Formula & System & Theory & Remark & Isotropic C-13 hyperfine parameter of the atom with the largest spin population, charge -1 [MHz] \\
\hline
C interstitial near the nitrided SiO$_2$–4H-SiC(11-20) interface & 2.3 Å into the 4H-SiC from interface 2, bonded to 1 C + 1 N + 1 Si at charge +2, bonded to 4 Si at charge -1 & hybrid DFT (HSE06) & one site in one model; the defect moves or rebonds away from this site; its depth differs with its charge; this method missed its lab check & 70.9 \\